{"formula": "Ta(HCl)NCl3/ε-TaN(10-11) (N-terminated surface)", "xc": "r2SCAN+rVV10//rev-vdW-DF2", "remark": "the same calculation in rev-vdW-DF2 missed its lab check; some starts fell apart, so it may be short-lived", "formation energy ΔE_f with respect to solid tantalum and gaseous HCl, NH3 and H2 [eV]": -7.83}